Formula  Symmetry  Case  Theory  Remark  Result
ZrBrCl  -  neutral Zr monovacancy in a sheet, 36-atom cell  PBEsol  -  IP 4.6 eV
Mo3Zn2O8  P63mc, No. 186  Pb on the Mo site, 1 in 6  r²SCAN  doubtful: this method may have relaxed the cell to another structure than the given one  lattice parameter a 6.101 Å; length of lattice vector c 9.814 Å; mean dopant-site bond length (CN = 6) 2.252 Å